Simulation summary

one additional F atom incorporated in an amorphous Hf41Si11N48 matrix, in one cell, at the highest saddle of the easiest endless path, with nearby atoms Hf 2.04, Hf 2.20, Hf 2.27, N 2.31 Å away, without zero-point energy | PBEsol on rescaled r²SCAN geometries (remark: not checked against measurements; for H in metallic glasses such barriers are mostly above the measured ones; a learned potential made the glass) | permeation activation energy (per atom, referenced to gas-phase F2) -2.37 eV | activation barrier for diffusion 2.02 eV
InGaZnO4 quenched into the amorphous state at 270 K ps⁻¹, O atom (bonded to 2 In and 1 Ga; to 2 In, 1 Ga and 1 Zn without the defect; 3.70 Å from the defect) at an O vacancy (charge +2; the missing O was bonded to 1 In and 2 Ga; nearest metals Ga at 2.0 Å, In at 2.1 Å, In at 2.8 Å, Ga at 3.0 Å and Ga at 3.1 Å) | r2SCAN meta-GGA (remark: such values missed their lab check; a learned potential made the glass) | ¹⁷O quadrupolar coupling constant C_Q 4.64 MHz | asymmetry parameter η of the electric field gradient tensor 0.47
interstitial H in amorphous In-Hf-Zn oxide (In:Hf:Zn = 3:1:2), 145-atom sample no. 2, Fermi level at the conduction band minimum, against ½H2 | r2SCAN meta-GGA (remark: a learned potential made the glass; the activation energy is too high, to judge by measurements on In-Ga-Zn oxides) | E_f + Em (lowest formation energy, long-range migration barrier), q = +1 0.29 eV
gas-phase conversion of MoOClI3 to MoOI4 via protonolysis by HI with release of HCl | r²SCAN-D4//ωB97X-D3(BJ) (remark: the same calculation in ωB97M-V missed its lab check on activation energies; part of the path wasn't followed, so the barrier may be higher) | ΔH‡(298 K) relative to separated reactants on the singlet surface 29.4 kJ mol⁻¹
Si3Ge (P-4m2) with Bi on 3.12% of the Ge sites (3.8×10²⁰ cm⁻³), ordered alloy, periodic array of neutral dopants, at the undoped r2SCAN lattice | r2SCAN meta-GGA (remark: not checked against measurements) | change in the Fermi level's height above the CBM on including SOC (rigid bands of the undoped host filled with as many electrons) -0.001 eV
amorphous SiO2 with 2.1 OSiMe3 and 2.1 OH per nm², surface Si atom (bonded to O and 2 C, and to O of the adsorbate; 1.9 Å below the adsorbate-free surface's top heavy atom) beside reacted benzaldehyde (turned into C8H9O (with CH3 from the slab, on Si)), coverage 0.69 per nm² | HSE06 ΔSCF on r²SCAN+rVV10 geometries (remark: its lab check passed, but had no case like this; one small patch, and a learned potential made the glass; the surface is metastable, as it has a lower form; other products may be lower) | BE(Si 2p3/2) relative to E_vac of the surface prior to adsorption (single-line experimental calibration) 106.52 eV | Si 2p3/2 BE shift from the substrate signal -1.91 eV
La2O3(0001) (hexagonal phase, clean surface), F atom (in F5Mo; bonded to Mo, and to 2 La of the surface; F-Mo 1.93 Å, F-surface La 2.84 to 2.87 Å; one of 2 alike) of reacted MoF6 (split into F5MoO (with O from the slab, on La) and F (on La)), coverage = 0.83/nm2 | r²SCAN ΔSCF on r²SCAN+rVV10 geometries (remark: not checked against measurements; other products may be lower) | initial-state contribution to the fluorine 1s chemical shift from fluorine bonded to molybdenum in MoF6 vapour -1.22 eV
perovskite-type BaTiO3 containing 4 K on Ba sites and 4 Ta on Ti sites per 8 formula units, disorder modeled by one SQS, zero external stress, Cc space group, a ≤ b ≤ c in pseudocubic notation | PBEsol on r²SCAN+rVV10 geometries (remark: this method missed its lab check) | optical relative permittivity parallel to a 5.64 | electronic dielectric constant ε∞ along b 5.51 | high-frequency dielectric constant along c 5.51
the aqueous cleavage of the Si-N bond of Si(CH3)(OH)2-NHSiH3 (a cluster model of SiCN) by HF with HCl, 3 further explicit waters, etchant at 1 mol/L, its parts already together, associative path | LC-ωPBE-D3(BJ)/SMD//B3LYP-D4 (remark: this method missed its lab check; the change with temperature is unreliable; ωB97M-V's Si-N barriers are far below those from measured etch rates) | log10 of the reaction rate per bond in 1/s from the Eyring equation at 80 °C with the preassociated etchant complex at 1 M 7.1
gas-phase conversion of HfF4 to Hf(OOH)F3 via protonolysis by H2O2 with release of HF | collision-limit rate theory on PBE0-D3(BJ)//ωB97X-D3(BJ) (remark: the same calculation in ωB97M-V missed its lab check on rates; no saddle was found, and the real rate may be far lower) | base-10 logarithm of an upper limit to the limiting high-pressure rate constant k∞ in cm³ molecule⁻¹ s⁻¹ at 100 °C -13.8 | base-10 logarithm of an upper limit to the limiting high-pressure rate constant k∞ in cm³ molecule⁻¹ s⁻¹ at 200 °C -12.8 | base-10 logarithm of an upper limit to the limiting high-pressure rate constant k∞ in cm³ molecule⁻¹ s⁻¹ at 300 °C -12.2 | base-10 logarithm of an upper limit to the limiting high-pressure rate constant k∞ in cm³ molecule⁻¹ s⁻¹ at 400 °C -11.7
H-saturated Ge(100)-(2×1) dimer surface, one H per dimer atom, reaction Ge-H* + MgCp2 → Ge-C5H5* + MgH(C5H5) (ligand's swap with surface hydrogen), 1.28 nm² surface cell | rev-vdW-DF2//r²SCAN+rVV10 (remark: not checked against measurements; no saddle was found) | Ea (relative to the adsorbed state) 1.54 eV | max(Ej − Ei) over all states i and later states j of the reaction path, including the desorbed state 1.54 eV
a-InGaO (In:Ga = 2:1), In atom (bonded to 5 O; to 6 O without the defect; 3.51 Å from the defect) at interstitial H (charge -1; as a hydroxyl; nearest metals In at 2.5 Å, In at 2.6 Å, In at 2.7 Å, Ga at 2.8 Å and Ga at 3.1 Å) | HSE06 on r²SCAN geometries (remark: such values missed their lab check, which had only other elements; a learned potential made the glass; metals trap two of the electrons, and in HSE06 such forms are almost never as stable as charge +1; includes a lasting rearrangement of the glass) | ¹¹⁵In quadrupolar coupling constant C_Q 179 MHz
the reaction Mo(NH)(PF3)4* → Mo(PF3)4* + NH* on Mo/N-terminated β-Mo2N(001) | rev-vdW-DF2 (remark: further bonds break past the saddle) | stretched Mo-N bond length in the TS geometry (bond breaking) 2.73 Å | rigid-slab imaginary frequency at the first-order saddle point, given as a positive number 241 cm-1 | q_Bader(ads) at the TS -1.78 e | ZPE correction to Ea,fwd -0.05 eV
AlN(10-10), with one NH2 on each top Al and one H on each top N, reaction N-H* + ZrCl4 → N-ZrCl3* + HCl (first ligand exchange), 0.93 nm² cell | r²SCAN+rVV10 (remark: other bonds change too) | zero-point correction to the activation barrier (from an intermediate) 0.00 eV | ZPE contribution to the barrier height measured from the separated reactants -0.05 eV | vibrational zero-point energy of the separated products relative to the separated reactants -0.09 eV
aqueous conversion of [Hf(C2H4NO2)(OH)(H2O)4]²⁺ (pentagonal bipyramidal, singlet, ligand bound by 1 O on N and 1 carbonyl O, protonated at amide N) to [Hf(C2H4NO2)(OH)(H2O)5]²⁺ (dodecahedral, singlet, ligand bound by 1 O on N and 1 carbonyl O, protonated at amide N), balanced by liquid water; ligand, in any protonation state: acetohydroxamate | PBE0-D3(BJ)/SMD//B3LYP-D4 with no outer waters (remark: not checked against measurements) | standard Gibbs energy difference (products − reactants) at 25 °C 22.1 kJ mol⁻¹
InP(110) surface without adsorbates, reaction H2 → H* + H* (dissociative adsorption), 1.47 nm² surface cell | r²SCAN+rVV10 (remark: not checked against measurements) | binding energy before reaction (negative if bound) -0.10 eV | energy change on going from the separated reactants to the product 0.16 eV | energy change from the separated reactants to the product, at the best site located -0.28 eV
gaseous CdF, name: cadmium monofluoride | G0W0@ωB97X-D3(BJ)//ωB97X-D3(BJ) (remark: not checked against measurements) | negative of the energy of occupied level 7 relative to vacuum, counted from the highest, degenerate levels grouped 33.0 eV
a-InGaZnO (In:Ga:Zn = 3:2:1), In atom (bonded to 6 O; 2.97 Å from the defect) at interstitial H (charge -1; as H on metal; nearest metals In at 1.8 Å, In at 1.9 Å, In at 2.7 Å, In at 3.0 Å and Zn at 3.2 Å) | HSE06 on r²SCAN geometries (remark: such values missed their lab check, which had only other elements; a learned potential made the glass; usually not the lowest form at this charge) | ¹¹⁵In quadrupolar coupling constant C_Q 208 MHz
MoTe2 [P63/mmc, No. 194], mode I cleavage on (0001), 2H | r²SCAN+rVV10 (remark: this method missed its lab check; leaves out plastic flow and lattice trapping) | minimum Griffith mode-I fracture toughness over crack-front directions 0.131 MPa m^0.5 | Griffith K_Ic for the toughest crack-front direction 0.132 MPa m^0.5
AlMeCl2 adsorbed on Si(111), with one H on each top Si atom, not dissociated, surface concentration 0.87E14 cm-2 | ωB97M-V//r²SCAN+rVV10 (remark: not checked against measurements; counts from the monomer, though the vapour can be largely dimers) | electronic adsorption energy ΔE_ads, exothermic negative -0.55 eV
B2Ta [P6/mmm, No. 191], Ca diffusion via vacancies, occupying the Ta lattice site, associated with a missing Ta atom | RPBE on r²SCAN geometries (remark: not checked against measurements; activation energies built on it missed their lab check) | activation energy for migration within the (001) plane 6.19 eV | upper bound on the barrier to 3D long-range migration, Em 8.83 eV | maximum saddle-point energy of the dopant-moving jumps, with the lowest dopant–vacancy pair as zero 4.71 eV
a-InGaZnO (In:Ga:Zn = 2:3:1), O atom (bonded to 2 Ga; 1.59 Å from the defect) at interstitial H (charge +1; as a hydroxyl; nearest metals Ga at 2.5 Å, In at 2.6 Å, Zn at 2.7 Å, In at 2.8 Å and Ga at 2.8 Å) | LAK on r²SCAN geometries (remark: such values missed their lab check; a learned potential made the glass) | ¹⁷O quadrupolar coupling constant C_Q 3.59 MHz
third transition state in the aqueous cleavage of the Ti-N bond of TiF3-NH2 (a cluster model of the oxidised surface of a nitride of Ti) by H2O2 (keeping its O-O bond), 3 further explicit waters, etchant at 1 mol/L, a path on which the metal first binds the new group; at this point: Ti-N breaks and H transfer | B3LYP-D4/C-PCM | interatomic distance r(Ti-N) for the bond to the departing group 3.010 Å | magnitude of the unstable-mode frequency 129 cm-1
a-GaZnO (Ga:Zn = 5:1), O atom (bonded to 2 Ga and 1 Zn; 2.54 Å from the defect) at an O vacancy holding one H (charge -1; as H on metal; the missing O was bonded to 2 Ga and 1 Zn; nearest metals Ga at 1.6 Å, Ga at 1.6 Å, Zn at 2.3 Å, Ga at 2.9 Å and Ga at 3.1 Å) | HSE06 on r²SCAN geometries (remark: such values missed their lab check; a learned potential made the glass; metals trap two of the electrons) | ¹⁷O quadrupolar coupling constant C_Q 5.00 MHz
gaseous Cu(Me-amd)2, name: bis(N,N'-dimethylacetamidinato)copper | binary-encounter-Bethe (BEB) theory on Hartree-Fock orbitals with an ωB97M-V threshold (remark: not checked against measurements) | electron-impact total ionization cross section (TICS) at 8 eV 0.239 Å² | electron-impact total ionization cross section (TICS) at 10 eV 1.04 Å² | electron-impact total ionization cross section (TICS) at 12 eV 2.01 Å² | electron-impact total ionization cross section (TICS) at 15 eV 4.36 Å² | electron-impact total ionization cross section (TICS) at 20 eV 10.4 Å² | electron-impact total ionization cross section (TICS) at 30 eV 19.9 Å²
hafnon (HfO4Si), Zn substituting for Hf (Zn_Hf), N↑ − N↓ equivalent to 2 μB at q = +2 and 1 μB at q = +1 | HISS (remark: the same atoms are lower as another defect; such values missed their lab check) | ħω_eff, charge state q = +2, along the +2/+1 configuration coordinate 30 meV | reorganization energy in charge state +1, from the optimized geometry of charge state +2 1.66 eV | Huang–Rhys factor S for relaxation in charge state +1 from the geometry of charge state +2 43 | ħω_eff, charge state q = +1, along the +2/+1 configuration coordinate 34 meV | photoluminescence linewidth at 0 K for recombination of a conduction-band electron with the defect in charge state +2 0.63 eV
Ir(acac)(CO)2* → Ir(CH3C(O)CC(CH3)O)(CO)2* + H* on Ir(111) with 5.0 preadsorbed C2H5 per nm², 1.61 nm² cell, acac: acetylacetonate | harmonic transition-state theory on rev-vdW-DF2 (remark: this method missed its lab check on clean surfaces' barriers; the barrier may be too low, as DFT didn't follow the whole path; DFT didn't follow the whole path; may be too fast, as any rise to the separated fragments isn't counted) | log10 of the forward rate coefficient in s⁻¹ at 200 °C -5.3 | log10 of the forward rate coefficient in s⁻¹ at 300 °C -1.8 | log10 of the forward rate coefficient in s⁻¹ at 400 °C 0.6 | base-10 logarithm of the reaction probability per incident gas molecule at 300 °C, if not blocked by the layer -9.5
the aqueous cleavage of the Si-O bond of Si(OH)F2-OSiH3 (a cluster model of SiO2) by HF, 6 further explicit waters, etchant at 1 mol/L, associative path | PBE0-D3(BJ)/SMD//B3LYP-D4 (remark: this method missed its lab check; the change with temperature is unreliable) | base-10 logarithm of the per-bond Eyring rate in s⁻¹ at 80 °C and an etchant concentration of 1 mol L⁻¹ 5.2
the gas-phase dissociation MgCp(iPr) → Mg(iPr) + Cp | CCSD(T)//ωB97X-D3(BJ) (remark: not checked against measurements) | bond dissociation energy (BDE) at 0 K 3.68 eV
O site occupied by H in a stack of amorphous Ta2O5 between two TiN(001) contacts with an extra 5.2 O per nm², mixed Ta/Ti site (1 Ta, 1 Ti), 2.3 Å from the electrode's outermost plane at interface 1, 8.6×10¹³ cm⁻² | LAK (remark: one site in one model; the defect moves or rebonds away from this site; includes a wider rearrangement of the stack; not checked against measurements) | E_form (EF = electrode Fermi level, μ referenced to molecular H2 and O2) 4.33 eV
theta-Al2O3, migration of the He interstitial, path: the lowest for long-range travel along one line, charge 0 | r2SCAN meta-GGA (remark: it may have changed its form; not checked against measurements) | Em at -2% biaxial (001) in-plane strain 0.975 eV
wurtzite GaN [P63mc, No. 186], F–P defect pair (F_i–P_N), spin-polarized, total moment 0 μB at charge state +3 and 1 μB at charge state +2, not the lowest-energy structure but a metastable one at charge state +2 | HSE06 hybrid DFT (remark: it has rearranged away from the named sites; one charge is never the lowest (negative U); such values missed their lab check) | reorganization energy in charge state +3, from the optimized geometry of charge state +2 1.15 eV | Huang–Rhys factor S for relaxation in charge state +3 from the geometry of charge state +2 47 | ħω_eff, charge state q = +3, along the +3/+2 configuration coordinate 22 meV | ħω_eff, charge state q = +2, along the +3/+2 configuration coordinate 24 meV | emission FWHM at 0 K for hole capture in charge state +2 0.44 eV